Calculated properties

| compound | symmetry | case | functional | density of states within about 0.2 eV of the Fermi level [states/eV per atom] |
|---|---|---|---|---|
| (10-10) Mg₃TiRh₄ surface | R-3m | 6.3 Å slab | mBEEF | 0.572 |
| (11-20) Ni₃AuSn₆ surface | R-3m | 6.4 Å slab | HSE06 hybrid DFT | 0.443 |